At the r2SCAN+rVV10 level, interstitial H near the interface of amorphous Al2O3 on SnO(001) (distance 0.0 Å into SnO from interface 1, bonding: 1 O at q = +1, 1 Sn at q = -1) (remark: one site in one model; one charge is only metastable; includes a wider rearrangement of the stack; the H stays a proton, with its electrons on the stack's own atoms; the same calculation in HSE06 missed its lab check) shows a +1/0 CTL relative to the SnO VBM of 0.48 eV and a 0/-1 CTL relative to the SnO VBM of -0.02 eV.